Computed values

DFT (r2SCAN) gives a Ga vacancy near the SiO₂/GaN(1-100) interface (distance from interface 2 into GaN = 6.2 Å, 4 bonds to N) (remark: one site in one model; a metastable level in HSE06; a broken-symmetry spin state; the same calculation in HSE06 missed its lab check) a (+1/0) charge transition level above the VBM of GaN of 0.06 eV. HISS gives an interfacial N dangling bond backed by two Si and one Ga, with F added, in Si₃N₄ on the polar faces of GaN (interface 1 between GaN (Ga face, (0001)) and amorphous Si₃N₄, 1.3 Å into the Si₃N₄) (remark: one site in one model; a lower structure may be missing; the passivant doesn't stay bonded at the defect; the defect moves or rebonds away from this site; the same calculation in HSE06 missed its lab check) a (-1/-2) charge transition level above the VBM of GaN of 1.64 eV.